Simulation summary

Compound; Case; Method; Remark; Result
CH2OH on the (0001) surface of ruthenium precovered with 11.8 fluorine atoms per nm²; simulation cell of 1.02 nm² in the surface plane; rev-vdW-DF2; "this method missed its lab check on clean surfaces; the layer rearranges into a higher form than its reference, and a lower one may exist"; "formation energy w.r.t. CH4(g) + H2O(g) + H2(g) 1.10 eV; change in E_ads with respect to the pristine surface (positive = less strongly bound) 0.32 eV"
interstitial O near the a-SiO2/a-InGaZnO4 interface (model 2); 6.3 Å into the amorphous InGaZnO4 from interface 2, bonded to 1 Ga + 1 In + 1 Zn at charge +2, bonded to 1 Ga + 1 In + 1 Zn at charge -2, Fermi level at the VBM of amorphous InGaZnO4, against O2 molecules; DFT (r2SCAN); "one site in one model; the defect moves or rebonds away from this site; not converged with the cell's size; its depth differs with its charge; not checked against measurements"; formation energy of the defect with charge q = -2 2.62 eV
Ir(CH2CHCH2) adsorbed on Si-terminated IrSi(011) (axes b < a < c) precovered with 2.5 Cl per nm²; 1.57 nm² cell; RPBE//rev-vdW-DF2; the same calculation in rev-vdW-DF2 missed its lab check on clean surfaces; "energy of formation from Ir(s), CH4(g) and H2(g) 3.01 eV; change in E_ads with respect to the pristine surface (positive = less strongly bound) -0.09 eV"
a Mo vacancy near the interface of amorphous HfO2 on monolayer MoS2; 3.0 Å into the monolayer MoS2 from interface 1, at a site bonded to 6 S, Fermi level at the VBM of monolayer MoS2, against bcc Mo; HISS; "one site in one model; includes a wider rearrangement of the stack; not converged with the cell's size; a hybrid's energy for a metal is a doubtful reference; not checked against measurements"; "formation energy of the defect with charge q = +4 4.16 eV; formation energy of the defect with charge q = +2 4.87 eV"
interstitial H near the interface of orthorhombic Hf0.5Zr0.5O2(100) on amorphous Al2O3; 3.5 Å into the amorphous Al2O3 from interface 1, bonded to 1 O at charge +1, bonded to 2 Al at charge -1, Fermi level at the VBM of orthorhombic Hf0.5Zr0.5O2, against H2 molecules; HISS; "one site in one model; not checked against measurements"; "formation energy of the defect with charge q = 0 2.61 eV; formation energy of the defect with charge q = -1 5.72 eV"
SiH3SiHSiH3 adsorbed on Ni/Si-terminated NiSi(111) precovered with 0.6 iPr-dad per nm²; 1.54 nm² cell, iPr-dad: 1,4-diisopropyl-1,4-diazabutadiene; RPBE//rev-vdW-DF2; the same calculation in rev-vdW-DF2 missed its lab check on clean surfaces; E_f (vs. SiH4(g), H2(g)) -0.26 eV
In substituting for As near the interface between HfO2 and In-terminated InAs(001); 1.1 Å into the InAs from interface 2, the lower cation-terminated (001) face of InAs against HfO2, at a site bonded to 4 In, Fermi level at the VBM of InAs, against tetragonal In and grey As; DFT (r2SCAN); "one site in one model; includes a wider rearrangement of the stack; not converged with the cell's size; not checked against measurements"; "formation energy of the defect with charge q = +4 1.18 eV; formation energy of the defect with charge q = +3 1.65 eV; formation energy of the defect with charge q = +2 1.36 eV"
HCOO on CH2CHCH2-precovered Rh(211) (2.8 CH2CHCH2/nm²); simulation cell of 1.07 nm² in the surface plane; optB88-vdW//rev-vdW-DF2; the same calculation in rev-vdW-DF2 missed its lab check on clean surfaces; "formation energy w.r.t. H2O(g) + CH4(g) + H2(g) 0.83 eV; change in E_ads with respect to the pristine surface (positive = less strongly bound) 0.27 eV"